DFT results

Crystal & Space group & Case & Functional & Result & measured \\
\hline
Zr6CN5 & Cmmm & (010) surface, 13.7 Å film & PBEsol & density of electronic states g(E) within roughly 0.2 eV on either side of the Fermi level 0.286 states/eV per atom & - \\
(11$\bar{2}$0) ordered Ta$_{0.5}$Nb$_{0.5}$C surface & No. 166 & 4.7-Å-thick slab & PBEsol & E$_{surf}$ 3.6 J/m2 & - \\
zinc-blende InN & - & - & PBEsol & lattice parameter a 4.989 angstrom; D$_{calc}$ 6.891 g/cm³; average nearest-neighbor distance 2.160 angstrom; shortest interatomic distance 2.160 angstrom & a = 4.98 Å (3C, 298 K), density = 6.97 g/cm³ (cubic, X-ray) \\
(110) zinc-blende AlP surface & No. 216 & 7.8-Å-thick slab & HSE06@PBE & theoretical minimum vertical band gap 2.585 eV & bulk AlP (zincblende, F-43m): smallest direct gap = 3.62 eV (298 K) \\
Cs6InAs3 & P21/m & (010) surface, 9.7 Å film & PBE & electron affinity χ 1.8 eV & - \\
ScNbC$_{2}$ & No. 166 & - & AM05 & density of electronic states g(E) within roughly 0.2 eV on either side of the Fermi level 0.162 states/eV per atom; Fermi-surface average of v$_{F}$ 5.350 10⁵ m/s & - \\
SiO2 & P21 & (100) surface, 8.7 Å film & RPBE & VBM depth below vacuum 8.2 eV & SiO2 (amorphous): ionisation energy = 9.4 eV \\
(100) BaAl$_{4}$ surface & No. 139 & 4.6-Å-thick slab & PET-OMAD-S (machine-learned potential) & E$_{surf}$ 0.8 J/m2 & - \\
chalcopyrite LiInTe2 & I-42d & (110) surface, 11.5 Å film & PET-OMat-S (machine-learned potential) & E$_{surf}$ 0.3 J/m2 & - \\
Ba2ZrTiO6 & P4mm & N substituting for O (next to 1 Ti and 1 Zr), 16.7% N & PBE0 & theoretical energy of the lowest unoccupied state relative to the highest occupied state 1.917 eV; net spin magnetization integrated over the cell 1 Bohr magnetons; largest single-site spin moment (m$_{max}$) 0.640 Bohr magnetons & - \\
BaSrF4 & R-3m & (11-20) surface, 4.3 Å film & PBE & theoretical minimum vertical band gap 5.722 eV & - \\
MoFe2B4 & - & (001) film, about 12 Å thick, with Os for the outermost Fe & PBEsol & density of electronic states g(E) within roughly 0.2 eV on either side of the Fermi level 0.476 states/eV per atom; spin polarization near E$_{F}$ -34.60 %; largest single-site spin moment (m$_{max}$) 0.556 Bohr magnetons & - \\